CuAuCo (P3m1), biaxial ε∥ = +3%, (11-20) plane / MS-B86bl / net magnetic moment μ: 0.62 Bohr magnetons per atom
CoNiCu (P3m1) / GGA-PBEsol / net magnetic moment μ: 0.71 Bohr magnetons per atom
B2 CoFe (Pm-3m), +1.2% biaxial strain in the (110) plane / rev-vdW-DF2 / net magnetic moment μ: 2.24 Bohr magnetons per atom [observed: unstrained CoFe (Pm-3m): saturation moment per atom 2.42 μB (ordered alloy)]
Rb2VCl3F (Immm), +2.4% uniaxial strain along [001], other dimensions held / r2SCAN+D3(BJ) (remark: not the ground state) / net magnetic moment μ: 0.43 Bohr magnetons per atom